Crystal  Case  Method  Remark  Axial hyperfine parameter b of ⁹¹Zr (defined by A∥ = a + 2b) [MHz]
baddeleyite (zirconia)  Ti substituting for Zr (Ti(Zr)), charge -2, spin 1, about C1 symmetry, nucleus: Zr with 7 O at 1.98 to 2.32 Å, 3.93 Å from the atom with the most spin  r2SCAN on HSE06 geometries  hardly checked against measurements for such a metal; the isotropic part lacks core polarization; in a test radical the isotropic part was over 25% off the all-electron value  0.46